Calculated properties

tetragonal NiCu2Al3 in P4/mmm by EAM (force field) (remark: doubtful: it relaxed to a cell whose proportions differ from the given one's by over 8%) -> frequency of the lowest Γ-point optical mode (negative values denote imaginary frequencies) 104.4 cm-1